Task: estimate the DD-RSH-CAM result for Y_B in cubic boron arsenide (remark: this charge state isn't settled).
Answer: nearest-neighbour Y–As distance, charge state +2 2.49 Å, Y displacement from the ideal lattice site, charge state +2 0.94 Å, nearest-neighbour Y–As distance, charge state +1 2.52 Å, Y displacement from the ideal lattice site, charge state +1 0.91 Å, nearest-neighbour Y–As distance, charge state 0 2.45 Å and Y displacement from the ideal lattice site, charge state 0 1.07 Å

Task: estimate the DD-RSH-CAM result for Y_Ga in gallium arsenide (GaAs) (remark: this charge state isn't settled).
Answer: nearest-neighbour Y–As distance, charge state +2 2.76 Å, Y displacement from the ideal lattice site, charge state +2 1.08 Å, nearest-neighbour Y–As distance, charge state +1 2.69 Å and Y displacement from the ideal lattice site, charge state +1 0.71 Å

Q: What does DD-RSH-CAM give for Y_Al in ordered In0.75Al0.25As (space group #215) (alloy with ordered site occupancies)?
A: The nearest-neighbour Y–As distance, charge state 0 is 2.75 Å and the Y displacement from the ideal lattice site, charge state 0 is 0.03 Å.